Computed values

Ca4PBr5 (C2/m) by MS0 -> calculated VBM–CBM gap 2.7 eV
Lu3SnC (Pm-3m), on the lattice of Sc3SnC by DFT-HSE06 -> D(E) averaged from about 0.2 eV below to about 0.2 eV above EF 0.302 states/eV per atom